DFT results

Zr-doped layered hexagonal AlN with charge-compensating cation vacancies (Zr on 6.25%, vacancies on 2.08% of cation sites), layers held flat, Al$_{44}$Zr$_3$N$_{48}$ SQS supercell, one configuration, coherent with wurtzite (0001) at +2% biaxial strain by r2SCAN+rVV10 → ECN(Al) 4.0, average bond length of Al 1.884 Å, ECN(Zr) 4.5, average bond length of Zr 2.053 Å, ECN(N) 3.9, average bond length of N 1.892 Å
AlN in the layered hexagonal phase constrained to stay flat, with P replacing 8.33% of the anions, relaxed lattice, Al$_{48}$P$_4$N$_{44}$ simulation cell by r2SCAN+rVV10 → ECN(Al) 4.2, average bond length of Al 1.961 Å, ECN(N) 4.2, average bond length of N 1.948 Å, ECN(P) 5.0, average bond length of P 2.202 Å
AlN with dual cation substitution by Li (8.33%) and Ti (16.7%) in the layered-hexagonal (h-BN-type) phase, layers held planar, unstressed, disorder represented by a single Al$_{36}$Ti$_8$Li$_4$N$_{48}$ quasirandom cell by r2SCAN+rVV10 → ECN(Al) 4.7, average bond length of Al 1.949 Å, ECN(Ti) 4.7, average bond length of Ti 1.975 Å, ECN(Li) 4.8, average bond length of Li 2.064 Å
rock salt AlN with Sr on 4.17% of the cation sites and Zr on 4.17% of the cation sites, stress-free, one quasi-random Al44Sr2Zr2N48 cell by r2SCAN+rVV10 → ECN(Al) 5.8, average bond length of Al 2.037 Å, ECN(Zr) 6.0, average bond length of Zr 2.159 Å, ECN(Sr) 6.0, average bond length of Sr 2.312 Å
AlN with dual cation substitution by Mg (25%) and V (12.5%) in the layered-hexagonal (h-BN-type) phase, layers held planar, unstressed, disorder represented by a single Al$_{30}$Mg$_{12}$V$_6$N$_{48}$ quasirandom cell by r2SCAN+rVV10 → ECN(Al) 4.6, average bond length of Al 1.953 Å, ECN(V) 4.3, average bond length of V 1.886 Å, ECN(Mg) 4.8, average bond length of Mg 2.068 Å
rock-salt AlN co-doped with 8.33 at.% Sr and 8.33 at.% Ge (cation basis), unstressed, disorder represented by a single Al$_{40}$Sr$_4$Ge$_4$N$_{48}$ quasirandom cell by r2SCAN+rVV10 → ECN(Al) 5.5, average bond length of Al 2.038 Å, ECN(Ge) 5.3, average bond length of Ge 2.010 Å, ECN(Sr) 6.0, average bond length of Sr 2.336 Å
layered hexagonal (held flat) Al0.75Sc0.25N with Mg on 8.33% of the cation sites and Si on 8.33% of the cation sites, stress-free, one quasi-random Al28Sc12Si4Mg4N48 cell by r2SCAN+rVV10 → ECN(Al) 4.5, average bond length of Al 1.964 Å, ECN(Si) 4.3, average bond length of Si 1.839 Å, ECN(Sc) 4.8, average bond length of Sc 2.106 Å
rock-salt Al$_{0.75}$Sc$_{0.25}$N co-doped with 8.33 at.% Ca and 8.33 at.% Zr (cation basis), unstressed, disorder represented by a single Al$_{28}$Sc$_{12}$Zr$_4$Ca$_4$N$_{48}$ quasirandom cell by r2SCAN+rVV10 → ECN(Al) 5.5, average bond length of Al 2.070 Å, ECN(Sc) 5.8, average bond length of Sc 2.192 Å, ECN(Ca) 5.8, average bond length of Ca 2.302 Å
Ga+Lu co-substituted AlN in the zinc blende structure (cation site fractions: Ga 4.17%, Lu 4.17%), unstressed, disorder represented by a single Al$_{44}$Ga$_2$Lu$_2$N$_{48}$ quasirandom cell by r2SCAN+rVV10 → ECN(Al) 4.0, average bond length of Al 1.895 Å, ECN(Lu) 4.0, average bond length of Lu 2.126 Å, ECN(Ga) 4.0, average bond length of Ga 1.950 Å
tetragonal (P42/nmc) Hf0.5Zr0.5O2 with Al on 6.25% of the cation sites and F on 3.12% of the anion sites, stress-free, one quasi-random Hf15Zr15Al2O62F2 cell by r2SCAN+rVV10 → ECN(Al) 4.6, average bond length of Al 1.860 Å, ECN(Hf) 6.5, average bond length of Hf 2.129 Å, ECN(Zr) 6.5, average bond length of Zr 2.139 Å
layered hexagonal (held flat) Al0.67Sc0.33N with Ca on 2.08% of the cation sites and Ti on 2.08% of the cation sites, stress-free, one quasi-random Al30Sc16TiCaN48 cell by r2SCAN+rVV10 → ECN(Al) 4.6, average bond length of Al 1.979 Å, ECN(Sc) 4.9, average bond length of Sc 2.114 Å, ECN(Ca) 4.9, average bond length of Ca 2.255 Å